At the r²SCAN+rVV10 level, trigonal RbYZnCl6 [P-31c, trigonal] shows a calculated minimum direct band gap of 5.01 eV. According to r²SCAN+U, monoclinic cupric metaphosphate [C2/c, monoclinic] has a calculated minimum direct band gap of 2.99 eV. At the hybrid DFT (HSE06) level, Tl2SI6 [Fm-3m] shows a calculated minimum direct band gap of 1.15 eV, a calculated E_gap with SO coupling of 0.52 eV and a calculated spin-orbit-corrected direct band-gap energy of 0.92 eV. At the hybrid DFT (HSE06) level, pyrochlore Mn2Sc2O7 shows a calculated minimum direct band gap of 2.89 eV. According to hybrid DFT (HSE06), cubic Cs2PaUSe6 [Fm-3m, cubic] has a calculated minimum direct band gap of 1.03 eV. According to hybrid DFT (HSE06), beta-technetium(III) chloride has a calculated minimum direct band gap of 1.82 eV. According to hybrid DFT (HSE06), AgCrGeS3 [Cmcm] has a calculated minimum direct band gap of 1.80 eV. According to hybrid DFT (HSE06), orthorhombic Nd3AlS6 [Cmc21, orthorhombic] (remark: 4f levels left out) has a calculated minimum direct band gap of 2.96 eV. According to hybrid DFT (HSE06), orthorhombic CsTmZnSe3 [Cmcm, orthorhombic] (remark: 4f levels left out) has a calculated minimum direct band gap of 3.16 eV. According to r²SCAN+rVV10, FrAgPuSe3 [Cmcm] has a calculated minimum direct band gap of 0.46 eV and a calculated E_gap with SO coupling of 0.21 eV. At the DFT (r2SCAN) level, orthorhombic Li3AgH4 [Pmn21, orthorhombic] shows a calculated minimum direct band gap of 3.16 eV. According to hybrid DFT (HSE06), monoclinic Yb2CoIrO6 [C2/m, monoclinic] has a calculated minimum direct band gap of 0.70 eV.